At the MS-PBEl level, In₃Zr in I4/mmm (under biaxial strain of +1.2% in the (001) plane) shows a density of electronic states g(E) within roughly 0.2 eV on either side of the Fermi level of 0.376 states/eV per atom, an average vF of 6.164 10⁵ m/s, a strain energy Es of 3.712 meV per atom and a mean in-plane normal stress in the tension-positive convention of 2.185 GPa. At the vdW-DF2 level, Ag₂PbSe₂ in P-3m1 (remark: without LO-TO splitting) shows a top zone-centre optical mode of 138 cm^-1.